HSE run on tetragonal CsRbH2Cl4 (I422) finished: calculated smallest direct gap = 6.604 eV
HSE run on tetragonal KNaPo (P4/nmm) finished: calculated band gap = 1.92 eV
r²SCAN run on tetragonal Ga4C2SSe (I-4) finished: bulk modulus = 109 GPa
HSE run on Ti2NiPt (Pmm2), at 2 GPa finished: volume = 14.3 Å³ per atom
GGA-PBEsol run on cubic Sc3Sn (Pm-3m) finished: calculated band gap = 0.00 eV
DFT-LDA run on tetragonal ordered SnS0.5Te0.5 (P4/mmm) (remark: doubtful: it includes the strain energy of another functional's geometry) finished: formation energy = -0.31 eV per atom
GGA-PBEsol run on tetragonal Ti4TaC5 (I4/m) finished: density of states within about 0.2 eV of the Fermi level = 0.224 states/eV per atom, shear modulus (Hill average) = 208.1 GPa, Young's modulus (Hill average) = 501.8 GPa, elastic constant C11 = 579.3 GPa, elastic constant C12 = 142.9 GPa, elastic constant C13 = 127.8 GPa
sX-LDA run on tetragonal Cu2MnGeS4 (I-42m) finished: net magnetic moment = 0.62 μB per atom
SCAN run on triclinic Ta2Nb2SiP7 (P1) (remark: doubtful: it includes the strain energy of another functional's geometry) finished: formation energy = -0.62 eV per atom
EAM (force field) run on Au7Pt (I4/mmm) finished: lowest optical phonon at the zone centre (negative if imaginary) = 53.40 cm⁻¹
GGA-PBEsol run on tetragonal Gd2Ag2In (P4/mbm), fixed Gd2Ni2In cell finished: mean distance to the nearest neighbour = 2.735 Å, mean distance from the Ag site to its 9 nearest neighbours = 2.824 Å
GGA-PBEsol run on orthorhombic Pb3GeS4 (Pmn2_1) finished: volume = 24.8 Å³ per atom